DFT results

otherwise bare Ge(001)-(2×1), reaction SiCl2* → SiCl* + Cl* (decomposition of an adsorbed fragment; the group's Cl moves to a surface Ge atom that is two bonds from its site) bridging the two atoms of one dimer (Ge and Ge), 2.56 nm² supercell by r2SCAN+rVV10 => R(Cl-Ge) in the transition-state geometry, new bond 2.35 Å, TS bond length of the Si–Cl bond that is cleaved 2.79 Å, minimum possible magnitude of the imaginary frequency at the saddle point 104 cm⁻¹